Calculated properties

[PBEsol] Co5Ni7B4 (space group P1, triclinic): D(E) averaged from about 0.4 eV below to about 0.4 eV above EF = 1.038 states/eV per atom, spin polarization P close to the Fermi level = -39.26 %, largest local magnetic moment (spin contribution) = 1.199 μ_B
[HSEsol] Heusler TiCu2Al: D(E) averaged from about 0.4 eV below to about 0.4 eV above EF = 0.313 states/eV per atom
[r2SCAN] W2MoGe2Si4 (space group I4mm), neutral Mo vacancy, 36-atom cell: D(E) averaged from about 0.4 eV below to about 0.4 eV above EF = 0.179 states/eV per atom
[PBEsol] Ru3PdAl4 (space group Pmmm), neutral Al vacancy (next to 6 Al, 2 Pd and 6 Ru), 32-atom cell: D(E) averaged from about 0.4 eV below to about 0.4 eV above EF = 0.649 states/eV per atom
[WC] Rh2B (space group Pnma, orthorhombic): D(E) averaged from about 0.4 eV below to about 0.4 eV above EF = 0.760 states/eV per atom
[PBEsol] Ti3CAsN (space group P-3m1, trigonal), P replacing N, 1 of 8 replaced: D(E) averaged from about 0.4 eV below to about 0.4 eV above EF = 0.402 states/eV per atom
[BLYP] Zn7Al (space group C2/m, monoclinic), neutral Al vacancy, calculated in a cell of 32 atoms: D(E) averaged from about 0.4 eV below to about 0.4 eV above EF = 0.317 states/eV per atom
[mBEEF] ScAg3Al2 (space group P63/mmc), Hf substituting for Sc, 1 in 6: D(E) averaged from about 0.4 eV below to about 0.4 eV above EF = 0.364 states/eV per atom
[SG4] La2GaSi3 (space group Fmmm, orthorhombic): D(E) averaged from about 0.4 eV below to about 0.4 eV above EF = 0.582 states/eV per atom
[r2SCAN+rVV10] Mg2RhAl3 (space group R-3m, rhombohedral): D(E) averaged from about 0.4 eV below to about 0.4 eV above EF = 0.338 states/eV per atom
[HSE06] Hf6In2N (space group Fm-3m, cubic): D(E) averaged from about 0.4 eV below to about 0.4 eV above EF = 0.599 states/eV per atom
[MS1] Ru4Zn2GaGe (space group P4/mmm): D(E) averaged from about 0.4 eV below to about 0.4 eV above EF = 0.987 states/eV per atom